Relaxed structures from a DFT study of Nb at the (10-13)[1-210] symmetric tilt grain boundary in hcp Ru

They can include metastable forms and reference structures, such as a clean host or a free molecule. Learned potentials proposed many of the starting structures, and made any amorphous part.

A periodic cell (NbRu131), relaxed in r2SCAN with the first 18 atoms held:
132
Lattice="8.1123 0 0 4.0562 8.2173 0 0 0 26.9493" pbc="T T T"
Ru 2.028 3.546 0
Ru 4.732 3.546 0
Ru 7.436 3.546 0
Ru 4.732 7.315 0
Ru 7.436 7.315 0
Ru 10.14 7.315 0
Ru 2.028 1.068 1.256
Ru 4.732 1.068 1.256
Ru 7.436 1.068 1.256
Ru 3.38 5.482 1.331
Ru 6.084 5.482 1.331
Ru 8.788 5.482 1.331
Ru 3.38 5.482 25.618
Ru 6.084 5.482 25.618
Ru 8.788 5.482 25.618
Ru 2.028 1.068 25.694
Ru 4.732 1.068 25.694
Ru 7.436 1.068 25.694
Ru 3.378 3.079 2.32
Ru 6.082 3.079 2.32
Ru 8.787 3.079 2.32
Ru 4.732 7.537 2.615
Ru 7.436 7.537 2.616
Ru 10.14 7.537 2.616
Ru 4.732 5.097 3.571
Ru 7.435 5.097 3.571
Ru 10.139 5.097 3.571
Ru 2.029 1.341 3.837
Ru 4.732 1.341 3.837
Ru 7.437 1.341 3.837
Ru 6.083 7.101 4.814
Ru 8.787 7.101 4.814
Ru 11.491 7.103 4.811
Ru 3.38 3.336 4.994
Ru 6.085 3.336 4.995
Ru 8.789 3.336 4.995
Ru 0.675 0.893 6.027
Ru 3.379 0.888 6.032
Ru 6.083 0.893 6.027
Ru 4.73 5.328 6.218
Ru 7.437 5.327 6.223
Ru 10.143 5.328 6.218
Ru 2.027 2.889 7.239
Ru 4.732 2.889 7.239
Ru 7.436 2.89 7.243
Ru 6.085 7.326 7.436
Ru 8.79 7.326 7.437
Ru 11.493 7.326 7.431
Ru 3.38 4.886 8.463
Ru 6.085 4.88 8.457
Ru 8.787 4.879 8.457
Ru 0.676 1.115 8.648
Ru 3.382 1.11 8.647
Ru 6.088 1.115 8.648
Ru 4.729 6.883 9.623
Ru 7.436 6.873 9.635
Ru 10.143 6.883 9.623
Ru 2.029 3.124 9.887
Ru 4.733 3.124 9.887
Ru 7.437 3.116 9.905
Ru 2.021 0.689 10.839
Ru 4.742 0.688 10.839
Ru 7.437 0.672 10.861
Ru 6.071 5.136 11.115
Ru 8.805 5.135 11.115
Ru 3.382 5.13 11.151
Ru 3.379 2.729 12.136
Ru 6.086 2.71 12.126
Ru 8.785 2.71 12.126
Ru 4.748 7.136 12.22
Ru 10.128 7.137 12.22
Ru 7.438 7.186 12.199
Ru 2.039 0.885 13.475
Ru 4.724 0.884 13.475
Ru 7.437 0.906 13.475
Ru 4.692 4.658 13.476
Ru 10.175 4.658 13.476
Nb 7.434 4.768 13.475
Ru 4.746 7.138 14.731
Ru 10.127 7.138 14.731
Ru 3.38 2.727 14.815
Ru 6.087 2.709 14.824
Ru 8.786 2.708 14.825
Ru 7.436 7.187 14.751
Ru 3.381 5.129 15.799
Ru 6.07 5.135 15.835
Ru 8.803 5.134 15.834
Ru 2.02 0.688 16.112
Ru 4.741 0.687 16.112
Ru 7.436 0.672 16.09
Ru 7.437 3.116 17.045
Ru 2.029 3.124 17.062
Ru 4.732 3.124 17.062
Ru 4.729 6.882 17.327
Ru 7.436 6.872 17.315
Ru 10.143 6.882 17.326
Ru 0.674 1.115 18.302
Ru 3.38 1.11 18.303
Ru 6.086 1.115 18.302
Ru 3.379 4.885 18.488
Ru 6.084 4.879 18.494
Ru 8.787 4.879 18.494
Ru 6.084 7.326 19.513
Ru 8.789 7.327 19.513
Ru 11.493 7.327 19.518
Ru 2.027 2.888 19.71
Ru 4.733 2.888 19.711
Ru 7.436 2.889 19.707
Ru 4.73 5.328 20.732
Ru 7.436 5.327 20.727
Ru 10.142 5.328 20.732
Ru 0.675 0.893 20.924
Ru 3.379 0.888 20.919
Ru 6.083 0.893 20.924
Ru 3.38 3.337 21.956
Ru 6.085 3.336 21.954
Ru 8.789 3.336 21.954
Ru 6.084 7.1 22.135
Ru 8.787 7.1 22.136
Ru 11.492 7.103 22.138
Ru 2.029 1.342 23.113
Ru 4.731 1.342 23.113
Ru 7.436 1.342 23.113
Ru 4.732 5.097 23.379
Ru 7.436 5.097 23.379
Ru 10.139 5.097 23.379
Ru 4.732 7.537 24.334
Ru 7.436 7.537 24.334
Ru 10.14 7.537 24.334
Ru 3.378 3.079 24.63
Ru 6.082 3.08 24.63
Ru 8.787 3.08 24.629

A periodic cell (NbRu131), relaxed in r2SCAN with the first 18 atoms held:
132
Lattice="8.1123 0 0 4.0562 8.2173 0 0 0 26.9493" pbc="T T T"
Ru 2.028 3.546 0
Ru 4.732 3.546 0
Ru 7.436 3.546 0
Ru 4.732 7.315 0
Ru 7.436 7.315 0
Ru 10.14 7.315 0
Ru 2.028 1.068 1.256
Ru 4.732 1.068 1.256
Ru 7.436 1.068 1.256
Ru 3.38 5.482 1.331
Ru 6.084 5.482 1.331
Ru 8.788 5.482 1.331
Ru 3.38 5.482 25.618
Ru 6.084 5.482 25.618
Ru 8.788 5.482 25.618
Ru 2.028 1.068 25.694
Ru 4.732 1.068 25.694
Ru 7.436 1.068 25.694
Ru 3.377 3.08 2.319
Ru 6.083 3.08 2.319
Ru 8.786 3.08 2.319
Ru 4.732 7.538 2.615
Ru 7.437 7.537 2.616
Ru 10.14 7.537 2.616
Ru 4.731 5.098 3.569
Ru 7.436 5.096 3.571
Ru 10.139 5.096 3.57
Ru 2.029 1.339 3.837
Ru 4.732 1.34 3.834
Ru 7.436 1.339 3.837
Ru 6.083 7.102 4.814
Ru 8.787 7.097 4.82
Ru 11.491 7.102 4.814
Ru 3.383 3.336 4.99
Ru 6.083 3.337 4.99
Ru 8.789 3.335 4.997
Ru 0.675 0.892 6.029
Ru 3.38 0.891 6.026
Ru 6.083 0.891 6.026
Ru 4.733 5.329 6.216
Ru 7.437 5.327 6.223
Ru 10.141 5.327 6.223
Ru 2.026 2.888 7.227
Ru 4.732 2.891 7.237
Ru 7.438 2.888 7.226
Ru 6.086 7.323 7.437
Ru 8.79 7.322 7.433
Ru 11.493 7.323 7.438
Ru 3.385 4.891 8.459
Ru 6.08 4.891 8.459
Ru 8.788 4.876 8.479
Ru 3.383 1.116 8.646
Ru 6.086 1.116 8.646
Ru 0.678 1.119 8.656
Ru 4.732 6.874 9.634
Ru 7.43 6.878 9.62
Ru 10.147 6.878 9.62
Ru 2.041 3.121 9.87
Ru 4.733 3.128 9.886
Ru 7.425 3.12 9.871
Ru 2.028 0.658 10.846
Ru 4.733 0.69 10.85
Ru 7.438 0.659 10.845
Ru 8.79 5.163 11.115
Ru 3.375 5.125 11.156
Ru 6.094 5.125 11.156
Ru 3.401 2.732 12.145
Ru 6.062 2.732 12.145
Nb 8.787 2.751 12.164
Ru 4.734 7.144 12.222
Ru 7.449 7.146 12.213
Ru 10.133 7.146 12.213
Ru 2.045 0.855 13.501
Ru 4.734 0.885 13.478
Ru 7.423 0.855 13.5
Ru 4.73 4.674 13.485
Ru 7.405 4.702 13.503
Ru 10.166 4.702 13.502
Ru 7.433 7.154 14.744
Ru 10.145 7.154 14.744
Ru 3.374 2.727 14.806
Ru 6.091 2.727 14.806
Ru 8.789 2.732 14.848
Ru 4.732 7.157 14.752
Ru 3.382 5.126 15.821
Ru 6.086 5.126 15.821
Ru 8.79 5.138 15.798
Ru 2.029 0.684 16.113
Ru 4.733 0.677 16.105
Ru 7.437 0.685 16.113
Ru 2.036 3.124 17.067
Ru 4.733 3.117 17.053
Ru 7.429 3.124 17.067
Ru 4.732 6.878 17.328
Ru 7.439 6.873 17.324
Ru 10.138 6.872 17.324
Ru 0.676 1.118 18.311
Ru 3.382 1.114 18.305
Ru 6.083 1.114 18.306
Ru 3.381 4.879 18.486
Ru 6.083 4.879 18.487
Ru 8.788 4.881 18.486
Ru 6.085 7.324 19.516
Ru 8.789 7.323 19.512
Ru 11.493 7.324 19.516
Ru 2.029 2.888 19.715
Ru 4.732 2.888 19.712
Ru 7.436 2.888 19.715
Ru 4.732 5.327 20.73
Ru 7.435 5.327 20.73
Ru 10.141 5.328 20.73
Ru 0.675 0.89 20.926
Ru 3.38 0.891 20.925
Ru 6.083 0.891 20.925
Ru 3.381 3.336 21.955
Ru 6.085 3.336 21.955
Ru 8.789 3.336 21.956
Ru 6.084 7.1 22.137
Ru 8.788 7.101 22.136
Ru 11.492 7.1 22.137
Ru 2.028 1.341 23.115
Ru 4.732 1.34 23.114
Ru 7.436 1.341 23.115
Ru 4.732 5.097 23.379
Ru 7.436 5.097 23.379
Ru 10.14 5.097 23.379
Ru 4.732 7.537 24.334
Ru 7.436 7.537 24.334
Ru 10.14 7.537 24.334
Ru 3.378 3.08 24.63
Ru 6.083 3.08 24.63
Ru 8.787 3.079 24.63

A periodic cell (NbRu131), relaxed in r2SCAN with the first 18 atoms held:
132
Lattice="8.1123 0 0 4.0562 8.2173 0 0 0 26.9493" pbc="T T T"
Ru 2.028 3.546 0
Ru 4.732 3.546 0
Ru 7.436 3.546 0
Ru 4.732 7.315 0
Ru 7.436 7.315 0
Ru 10.14 7.315 0
Ru 2.028 1.068 1.256
Ru 4.732 1.068 1.256
Ru 7.436 1.068 1.256
Ru 3.38 5.482 1.331
Ru 6.084 5.482 1.331
Ru 8.788 5.482 1.331
Ru 3.38 5.482 25.618
Ru 6.084 5.482 25.618
Ru 8.788 5.482 25.618
Ru 2.028 1.068 25.694
Ru 4.732 1.068 25.694
Ru 7.436 1.068 25.694
Ru 3.378 3.08 2.321
Ru 6.081 3.079 2.321
Ru 8.786 3.079 2.321
Ru 4.732 7.538 2.615
Ru 7.436 7.537 2.617
Ru 10.14 7.538 2.616
Ru 4.73 5.098 3.571
Ru 7.435 5.097 3.572
Ru 10.141 5.098 3.571
Ru 2.028 1.341 3.838
Ru 4.732 1.341 3.837
Ru 7.436 1.341 3.838
Ru 6.082 7.101 4.813
Ru 8.787 7.101 4.813
Ru 11.491 7.101 4.816
Ru 3.381 3.331 5.005
Ru 6.085 3.336 4.995
Ru 8.789 3.336 4.995
Ru 0.675 0.889 6.031
Ru 3.379 0.891 6.036
Ru 6.083 0.889 6.031
Ru 4.732 5.33 6.221
Ru 7.437 5.33 6.221
Ru 10.142 5.33 6.221
Ru 2.029 2.892 7.236
Ru 4.731 2.892 7.237
Ru 7.436 2.894 7.237
Ru 6.08 7.327 7.431
Ru 8.795 7.327 7.432
Ru 11.493 7.321 7.446
Ru 3.38 4.878 8.473
Ru 6.084 4.884 8.464
Ru 8.788 4.884 8.464
Ru 0.682 1.113 8.637
Ru 6.081 1.113 8.637
Ru 3.381 1.117 8.67
Ru 4.738 6.882 9.637
Ru 7.436 6.881 9.645
Ru 10.134 6.881 9.637
Ru 2.031 3.125 9.879
Ru 4.731 3.125 9.879
Ru 7.437 3.127 9.894
Ru 2.018 0.697 10.846
Ru 4.744 0.697 10.847
Ru 7.437 0.696 10.837
Ru 6.059 5.105 11.127
Ru 8.816 5.106 11.126
Ru 3.382 5.133 11.155
Ru 3.379 2.719 12.144
Ru 6.086 2.728 12.145
Ru 8.785 2.728 12.145
Ru 10.177 7.149 12.208
Ru 4.701 7.15 12.208
Nb 7.441 7.075 12.292
Ru 2.009 0.94 13.495
Ru 4.751 0.941 13.496
Ru 7.436 0.89 13.468
Ru 7.433 4.636 13.51
Ru 4.737 4.68 13.473
Ru 10.129 4.68 13.473
Ru 4.756 7.142 14.723
Ru 10.117 7.143 14.722
Ru 3.38 2.744 14.814
Ru 6.08 2.727 14.825
Ru 8.792 2.727 14.825
Ru 7.436 7.127 14.792
Ru 3.381 5.141 15.799
Ru 6.084 5.124 15.807
Ru 8.791 5.123 15.806
Ru 2.023 0.685 16.103
Ru 4.737 0.686 16.103
Ru 7.436 0.668 16.095
Ru 2.031 3.12 17.065
Ru 4.729 3.12 17.065
Ru 7.437 3.112 17.055
Ru 4.731 6.878 17.319
Ru 7.436 6.881 17.342
Ru 10.14 6.878 17.319
Ru 0.676 1.116 18.301
Ru 3.38 1.117 18.303
Ru 6.084 1.116 18.301
Ru 3.379 4.881 18.48
Ru 6.083 4.878 18.485
Ru 8.788 4.878 18.485
Ru 6.082 7.322 19.514
Ru 8.791 7.322 19.514
Ru 11.493 7.325 19.511
Ru 2.027 2.888 19.709
Ru 4.733 2.889 19.709
Ru 7.436 2.889 19.712
Ru 4.731 5.327 20.728
Ru 7.436 5.327 20.727
Ru 10.14 5.327 20.727
Ru 0.675 0.891 20.922
Ru 3.379 0.889 20.924
Ru 6.083 0.891 20.922
Ru 3.381 3.336 21.953
Ru 6.084 3.337 21.955
Ru 8.789 3.337 21.955
Ru 6.083 7.101 22.134
Ru 8.788 7.1 22.134
Ru 11.492 7.101 22.134
Ru 2.028 1.34 23.112
Ru 4.732 1.34 23.113
Ru 7.436 1.341 23.113
Ru 4.731 5.096 23.378
Ru 7.436 5.097 23.378
Ru 10.14 5.096 23.378
Ru 4.732 7.537 24.333
Ru 7.436 7.537 24.333
Ru 10.14 7.537 24.333
Ru 3.378 3.08 24.63
Ru 6.082 3.08 24.63
Ru 8.786 3.08 24.63

A periodic cell (NbRu131), relaxed in r2SCAN with the first 18 atoms held:
132
Lattice="8.1123 0 0 4.0562 8.2173 0 0 0 26.9493" pbc="T T T"
Ru 2.028 3.546 0
Ru 4.732 3.546 0
Ru 7.436 3.546 0
Ru 4.732 7.315 0
Ru 7.436 7.315 0
Ru 10.14 7.315 0
Ru 2.028 1.068 1.256
Ru 4.732 1.068 1.256
Ru 7.436 1.068 1.256
Ru 3.38 5.482 1.331
Ru 6.084 5.482 1.331
Ru 8.788 5.482 1.331
Ru 3.38 5.482 25.618
Ru 6.084 5.482 25.618
Ru 8.788 5.482 25.618
Ru 2.028 1.068 25.694
Ru 4.732 1.068 25.694
Ru 7.436 1.068 25.694
Ru 3.379 3.081 2.319
Ru 6.081 3.08 2.319
Ru 8.786 3.08 2.319
Ru 4.732 7.537 2.616
Ru 7.436 7.537 2.616
Ru 10.14 7.537 2.616
Ru 4.731 5.097 3.572
Ru 7.435 5.096 3.569
Ru 10.141 5.096 3.569
Ru 2.028 1.342 3.836
Ru 4.733 1.337 3.842
Ru 7.437 1.342 3.836
Ru 6.083 7.102 4.817
Ru 8.787 7.104 4.819
Ru 11.491 7.102 4.816
Ru 3.382 3.337 4.995
Ru 6.083 3.338 4.995
Ru 8.789 3.341 4.993
Ru 0.675 0.899 6.025
Ru 3.381 0.893 6.026
Ru 6.082 0.893 6.026
Ru 4.733 5.328 6.226
Ru 7.428 5.331 6.213
Ru 10.15 5.332 6.214
Ru 2.029 2.895 7.238
Ru 4.732 2.889 7.246
Ru 7.436 2.895 7.238
Ru 6.083 7.325 7.426
Ru 11.496 7.324 7.426
Ru 8.79 7.326 7.45
Ru 8.788 4.887 8.444
Ru 3.375 4.885 8.479
Ru 6.09 4.885 8.479
Ru 0.678 1.121 8.649
Ru 3.382 1.123 8.643
Ru 6.086 1.122 8.643
Ru 4.733 6.883 9.625
Ru 7.425 6.897 9.617
Ru 10.152 6.897 9.618
Ru 2.045 3.107 9.889
Ru 4.733 3.123 9.905
Ru 7.422 3.107 9.89
Ru 2.026 0.685 10.856
Ru 4.733 0.674 10.857
Ru 7.44 0.684 10.856
Ru 3.403 5.134 11.154
Ru 6.067 5.134 11.154
Nb 8.791 5.112 11.179
Ru 3.371 2.739 12.15
Ru 6.091 2.738 12.15
Ru 8.788 2.692 12.157
Ru 4.735 7.149 12.215
Ru 7.432 7.18 12.233
Ru 10.15 7.181 12.233
Ru 2.041 0.892 13.497
Ru 4.733 0.895 13.477
Ru 7.425 0.892 13.497
Ru 4.729 4.668 13.489
Ru 7.422 4.667 13.533
Ru 10.15 4.666 13.533
Ru 4.732 7.141 14.733
Ru 7.436 7.138 14.738
Ru 10.14 7.139 14.739
Ru 3.387 2.725 14.825
Ru 6.078 2.725 14.825
Ru 8.788 2.73 14.802
Ru 3.385 5.134 15.821
Ru 6.082 5.134 15.821
Ru 8.79 5.126 15.819
Ru 2.029 0.67 16.106
Ru 4.732 0.673 16.106
Ru 7.436 0.67 16.106
Ru 2.029 3.113 17.062
Ru 4.732 3.112 17.064
Ru 7.436 3.113 17.062
Ru 4.732 6.868 17.321
Ru 7.436 6.873 17.33
Ru 10.14 6.873 17.33
Ru 0.676 1.111 18.303
Ru 3.38 1.111 18.304
Ru 6.085 1.11 18.304
Ru 3.379 4.875 18.488
Ru 6.084 4.875 18.488
Ru 8.788 4.873 18.484
Ru 6.084 7.32 19.516
Ru 8.789 7.321 19.519
Ru 11.493 7.32 19.516
Ru 2.028 2.885 19.712
Ru 4.732 2.884 19.713
Ru 7.436 2.885 19.712
Ru 4.732 5.324 20.729
Ru 7.436 5.325 20.73
Ru 10.14 5.325 20.73
Ru 0.675 0.887 20.924
Ru 3.379 0.888 20.925
Ru 6.084 0.888 20.925
Ru 3.38 3.334 21.955
Ru 6.085 3.334 21.955
Ru 8.789 3.334 21.954
Ru 6.084 7.098 22.137
Ru 8.788 7.098 22.136
Ru 11.492 7.098 22.137
Ru 2.028 1.339 23.114
Ru 4.732 1.339 23.114
Ru 7.436 1.339 23.114
Ru 4.731 5.094 23.379
Ru 7.436 5.095 23.379
Ru 10.14 5.095 23.379
Ru 4.732 7.536 24.334
Ru 7.436 7.536 24.334
Ru 10.14 7.536 24.334
Ru 3.378 3.079 24.63
Ru 6.082 3.079 24.63
Ru 8.787 3.079 24.63

A periodic cell (NbRu131), relaxed in r2SCAN with the first 18 atoms held:
132
Lattice="8.1123 0 0 4.0562 8.2173 0 0 0 26.9493" pbc="T T T"
Ru 2.028 3.546 0
Ru 4.732 3.546 0
Ru 7.436 3.546 0
Ru 4.732 7.315 0
Ru 7.436 7.315 0
Ru 10.14 7.315 0
Ru 2.028 1.068 1.256
Ru 4.732 1.068 1.256
Ru 7.436 1.068 1.256
Ru 3.38 5.482 1.331
Ru 6.084 5.482 1.331
Ru 8.788 5.482 1.331
Ru 3.38 5.482 25.618
Ru 6.084 5.482 25.618
Ru 8.788 5.482 25.618
Ru 2.028 1.068 25.694
Ru 4.732 1.068 25.694
Ru 7.436 1.068 25.694
Ru 3.378 3.079 2.317
Ru 6.082 3.079 2.32
Ru 8.786 3.079 2.317
Ru 4.733 7.537 2.616
Ru 7.436 7.537 2.616
Ru 10.14 7.535 2.619
Ru 4.731 5.097 3.572
Ru 7.436 5.096 3.572
Ru 10.14 5.097 3.577
Ru 2.028 1.344 3.834
Ru 4.734 1.34 3.837
Ru 7.435 1.34 3.837
Ru 6.083 7.108 4.814
Ru 8.789 7.099 4.815
Ru 11.49 7.099 4.815
Ru 3.391 3.338 4.989
Ru 6.085 3.336 4.997
Ru 8.779 3.338 4.989
Ru 0.676 0.895 6.024
Ru 3.379 0.895 6.024
Ru 6.083 0.891 6.032
Ru 4.735 5.324 6.212
Ru 7.434 5.325 6.211
Ru 10.141 5.325 6.242
Ru 2.028 2.885 7.213
Ru 4.728 2.89 7.252
Ru 7.44 2.891 7.252
Ru 6.085 7.33 7.44
Ru 8.79 7.33 7.434
Ru 11.493 7.331 7.434
Ru 3.395 4.901 8.458
Ru 6.084 4.887 8.471
Ru 8.774 4.902 8.457
Ru 0.661 1.095 8.646
Ru 3.398 1.096 8.645
Ru 6.086 1.117 8.661
Ru 4.733 6.876 9.641
Ru 7.435 6.877 9.64
Ru 10.14 6.871 9.636
Nb 2.029 3.128 9.904
Ru 4.755 3.119 9.903
Ru 7.416 3.119 9.903
Ru 2.029 0.654 10.873
Ru 4.727 0.687 10.863
Ru 7.443 0.687 10.863
Ru 6.086 5.138 11.164
Ru 3.385 5.165 11.184
Ru 8.787 5.165 11.184
Ru 3.39 2.737 12.182
Ru 6.083 2.737 12.161
Ru 8.777 2.738 12.182
Ru 4.726 7.146 12.241
Ru 7.447 7.146 12.241
Ru 10.142 7.155 12.222
Ru 2.029 0.918 13.468
Ru 4.74 0.893 13.498
Ru 7.431 0.893 13.499
Ru 4.733 4.672 13.497
Ru 7.429 4.673 13.496
Ru 10.138 4.668 13.485
Ru 4.729 7.143 14.743
Ru 7.44 7.143 14.743
Ru 10.14 7.151 14.743
Ru 3.381 2.729 14.834
Ru 6.084 2.73 14.824
Ru 8.787 2.729 14.833
Ru 3.383 5.134 15.809
Ru 6.085 5.135 15.814
Ru 8.788 5.134 15.808
Ru 2.028 0.673 16.103
Ru 4.732 0.677 16.108
Ru 7.437 0.677 16.108
Ru 2.029 3.115 17.059
Ru 4.733 3.119 17.066
Ru 7.436 3.119 17.066
Ru 4.732 6.874 17.326
Ru 7.436 6.874 17.326
Ru 10.14 6.873 17.324
Ru 0.677 1.114 18.305
Ru 3.379 1.113 18.305
Ru 6.084 1.113 18.305
Ru 3.379 4.878 18.486
Ru 6.083 4.879 18.488
Ru 8.788 4.878 18.486
Ru 6.085 7.324 19.515
Ru 8.789 7.324 19.516
Ru 11.492 7.324 19.516
Ru 2.028 2.888 19.712
Ru 4.732 2.887 19.712
Ru 7.437 2.887 19.712
Ru 4.732 5.326 20.73
Ru 7.436 5.326 20.73
Ru 10.14 5.326 20.728
Ru 0.675 0.89 20.925
Ru 3.379 0.89 20.925
Ru 6.084 0.889 20.925
Ru 3.381 3.336 21.955
Ru 6.085 3.335 21.954
Ru 8.789 3.336 21.955
Ru 6.084 7.099 22.136
Ru 8.788 7.1 22.137
Ru 11.492 7.1 22.137
Ru 2.028 1.34 23.114
Ru 4.732 1.34 23.113
Ru 7.436 1.34 23.114
Ru 4.731 5.096 23.379
Ru 7.436 5.096 23.379
Ru 10.14 5.096 23.379
Ru 4.732 7.537 24.334
Ru 7.436 7.537 24.334
Ru 10.14 7.537 24.334
Ru 3.378 3.079 24.63
Ru 6.082 3.079 24.629
Ru 8.787 3.079 24.63

A periodic cell (NbRu131), relaxed in r2SCAN with the first 18 atoms held:
132
Lattice="8.1123 0 0 4.0562 8.2173 0 0 0 26.9493" pbc="T T T"
Ru 2.028 3.546 0
Ru 4.732 3.546 0
Ru 7.436 3.546 0
Ru 4.732 7.315 0
Ru 7.436 7.315 0
Ru 10.14 7.315 0
Ru 2.028 1.068 1.256
Ru 4.732 1.068 1.256
Ru 7.436 1.068 1.256
Ru 3.38 5.482 1.331
Ru 6.084 5.482 1.331
Ru 8.788 5.482 1.331
Ru 3.38 5.482 25.618
Ru 6.084 5.482 25.618
Ru 8.788 5.482 25.618
Ru 2.028 1.068 25.694
Ru 4.732 1.068 25.694
Ru 7.436 1.068 25.694
Ru 3.377 3.078 2.319
Ru 6.082 3.079 2.318
Ru 8.786 3.078 2.319
Ru 4.733 7.536 2.616
Ru 7.436 7.536 2.616
Ru 10.14 7.536 2.614
Ru 4.731 5.097 3.572
Ru 7.436 5.097 3.572
Ru 10.14 5.093 3.577
Ru 2.028 1.339 3.838
Ru 4.734 1.34 3.834
Ru 7.435 1.34 3.834
Ru 6.083 7.1 4.818
Ru 8.787 7.099 4.814
Ru 11.491 7.098 4.814
Ru 3.38 3.334 4.999
Ru 6.085 3.337 4.989
Ru 8.79 3.334 4.999
Ru 0.677 0.888 6.02
Ru 3.377 0.888 6.02
Ru 6.083 0.893 6.024
Ru 4.732 5.324 6.226
Ru 7.438 5.324 6.226
Ru 10.141 5.322 6.219
Ru 4.736 2.897 7.233
Ru 7.432 2.897 7.233
Ru 2.028 2.884 7.257
Ru 6.086 7.327 7.445
Ru 8.79 7.325 7.436
Ru 11.494 7.325 7.436
Ru 3.385 4.877 8.459
Ru 6.084 4.875 8.478
Ru 8.783 4.878 8.459
Ru 0.667 1.117 8.636
Ru 3.393 1.117 8.636
Ru 6.086 1.118 8.647
Ru 4.728 6.849 9.625
Ru 7.44 6.849 9.625
Ru 10.14 6.878 9.63
Ru 2.029 3.144 9.882
Ru 4.724 3.113 9.898
Ru 7.447 3.113 9.898
Nb 2.03 0.655 10.891
Ru 4.757 0.685 10.86
Ru 7.414 0.686 10.86
Ru 8.791 5.129 11.15
Ru 3.381 5.129 11.151
Ru 6.087 5.15 11.16
Ru 6.084 2.738 12.147
Ru 3.393 2.747 12.161
Ru 8.774 2.747 12.161
Ru 4.689 7.111 12.25
Ru 10.142 7.139 12.22
Ru 7.483 7.11 12.25
Ru 2.028 0.921 13.538
Ru 4.725 0.901 13.476
Ru 7.444 0.901 13.475
Ru 4.729 4.671 13.504
Ru 7.435 4.671 13.505
Ru 10.138 4.685 13.484
Ru 10.141 7.148 14.737
Ru 4.746 7.153 14.745
Ru 7.423 7.154 14.745
Ru 3.385 2.738 14.824
Ru 6.085 2.736 14.816
Ru 8.784 2.739 14.823
Ru 3.377 5.14 15.812
Ru 6.086 5.134 15.808
Ru 8.794 5.14 15.812
Ru 2.028 0.683 16.117
Ru 4.735 0.68 16.102
Ru 7.435 0.68 16.103
Ru 2.029 3.125 17.063
Ru 4.734 3.122 17.06
Ru 7.436 3.122 17.061
Ru 4.731 6.876 17.328
Ru 7.437 6.876 17.328
Ru 10.14 6.878 17.323
Ru 0.674 1.116 18.304
Ru 3.383 1.116 18.305
Ru 6.085 1.118 18.304
Ru 3.38 4.881 18.485
Ru 6.084 4.882 18.485
Ru 8.787 4.881 18.485
Ru 6.085 7.326 19.515
Ru 8.79 7.326 19.515
Ru 11.493 7.327 19.515
Ru 2.028 2.889 19.711
Ru 4.733 2.891 19.712
Ru 7.436 2.891 19.712
Ru 4.732 5.33 20.73
Ru 7.436 5.329 20.73
Ru 10.14 5.329 20.73
Ru 0.675 0.892 20.924
Ru 3.38 0.892 20.924
Ru 6.083 0.892 20.924
Ru 3.381 3.337 21.955
Ru 6.085 3.338 21.956
Ru 8.789 3.337 21.955
Ru 6.084 7.102 22.136
Ru 8.788 7.101 22.135
Ru 11.492 7.101 22.135
Ru 2.028 1.341 23.113
Ru 4.732 1.342 23.114
Ru 7.436 1.342 23.114
Ru 4.732 5.097 23.378
Ru 7.436 5.097 23.379
Ru 10.14 5.097 23.378
Ru 4.732 7.537 24.334
Ru 7.436 7.537 24.334
Ru 10.14 7.538 24.333
Ru 3.378 3.08 24.631
Ru 6.083 3.08 24.631
Ru 8.787 3.08 24.631
